Crystal  Case  Functional  E_vac − E_F [eV]
CoSe₂ (cobalt selenide)  (100) thin film, thickness ≈ 9 Å, S substituted for the outermost Se  HSE06 hybrid DFT  5.57